Calculated properties

Compound  System  Functional  Remark  Result
amorphous In-Ga oxide (In:Ga = 1:5)  hydroxyl's O at interstitial H (charge +1)  HSE06 on r2SCAN geometries  such values missed their lab check; a learned potential made the glass; some sites include a lasting rearrangement of the glass  size of the quadrupole coupling C_Q of ¹⁷O (mean over 32 sites) 6.06 MHz; size of the quadrupole coupling C_Q of ¹⁷O (lowest of 32 sites) 3.21 MHz; size of the quadrupole coupling C_Q of ¹⁷O (highest of 32 sites) 8.31 MHz; scatter (1σ) of the size of the quadrupole coupling C_Q of ¹⁷O (over 32 sites) 1.17 MHz; size of the quadrupole coupling C_Q of ¹⁷O (mean over the 14 sites where it's bonded to 2 Ga) 6.77 MHz; size of the quadrupole coupling C_Q of ¹⁷O (mean over the 5 sites where it's bonded to 2 In and 1 Ga) 5.62 MHz
non-crystalline In-Zn oxide of metal composition In:Zn = 5:1  hydroxyl's O at interstitial H (charge -1; with two electrons trapped on metals)  r²SCAN  such values missed their lab check; a learned potential made the glass; most sites may ionize in a larger cell; some sites aren't minima in HSE06; most sites include a lasting rearrangement of the glass; most sites are probably less stable than at charge +1  size of the quadrupole coupling C_Q of ¹⁷O (mean over the 4 sites where it's bonded to 1 In and 1 Zn) 5.79 MHz
amorphous mixed oxide of indium, gallium and zinc in the atomic proportions 1:1:4  hydroxyl's O at interstitial H (charge +1)  r²SCAN  such values missed their lab check; a learned potential made the glass; most sites include a lasting rearrangement of the glass  size of the quadrupole coupling C_Q of ¹⁷O (mean over the 5 sites where it's bonded to 3 Zn) 5.30 MHz
amorphous mixed oxide of indium, gallium and zinc in the atomic proportions 1:3:6  O atom (of those within 4 Å) whose 1s level changes most at an O vacancy (charge 0)  LAK on r2SCAN geometries  such values missed their lab check; a learned potential made the glass; some sites may ionize in a larger cell; some sites include a lasting rearrangement of the glass  size of the quadrupole coupling C_Q of ¹⁷O (mean over the 9 sites where it's bonded to 1 Ga and 3 Zn) 2.79 MHz; size of the quadrupole coupling C_Q of ¹⁷O (mean over the 5 sites where it's bonded to 1 In, 1 Ga and 2 Zn) 2.48 MHz; size of the quadrupole coupling C_Q of ¹⁷O (mean over the 3 sites where it's bonded to 1 In and 3 Zn) 3.20 MHz
amorphous mixed oxide of indium, gallium and zinc in the atomic proportions 2:1:3  O atom (of those within 4 Å) whose 1s level changes most at interstitial H (charge -1)  LAK on r2SCAN geometries  such values missed their lab check; a learned potential made the glass; some sites aren't minima in HSE06; some sites include a lasting rearrangement of the glass; most sites probably have a lower form  size of the quadrupole coupling C_Q of ¹⁷O (mean over 28 sites) 3.48 MHz; size of the quadrupole coupling C_Q of ¹⁷O (lowest of 28 sites) 0.91 MHz; size of the quadrupole coupling C_Q of ¹⁷O (highest of 28 sites) 5.51 MHz; scatter (1σ) of the size of the quadrupole coupling C_Q of ¹⁷O (over 28 sites) 1.13 MHz; size of the quadrupole coupling C_Q of ¹⁷O (mean over the 3 sites where it's bonded to 1 Ga and 3 Zn) 2.84 MHz; size of the quadrupole coupling C_Q of ¹⁷O (mean over the 3 sites where it's bonded to 2 In and 1 Ga) 4.47 MHz
amorphous In-Ga-Zn oxide (In:Ga:Zn = 5:1:3)  O atom (of those within 4 Å) whose 1s level changes most at an O vacancy (charge +2)  r²SCAN  such values missed their lab check; a learned potential made the glass; some sites aren't minima in HSE06; some sites include a lasting rearrangement of the glass  size of the quadrupole coupling C_Q of ¹⁷O (mean over 27 sites) 3.25 MHz; size of the quadrupole coupling C_Q of ¹⁷O (lowest of 27 sites) 1.44 MHz; size of the quadrupole coupling C_Q of ¹⁷O (highest of 27 sites) 6.07 MHz; scatter (1σ) of the size of the quadrupole coupling C_Q of ¹⁷O (over 27 sites) 1.42 MHz; size of the quadrupole coupling C_Q of ¹⁷O (mean over the 6 sites where it's bonded to 2 In and 2 Zn) 2.50 MHz; size of the quadrupole coupling C_Q of ¹⁷O (mean over the 5 sites where it's bonded to 3 In and 1 Zn) 2.03 MHz